Simulation summary

## 4H-CSi, C_i–P_Si, 4H polytype, charge 0, spin 1/2, on the hexagonal site of Si, about Cs symmetry, nucleus: Si with 4 C at 1.83 to 1.89 Å, 3.62 Å from the atom with the most spin, mean of 2 alike
DD-PBE0 on HSE06 geometries results
atomic spin population (Voronoi partitioning): 0.004 electrons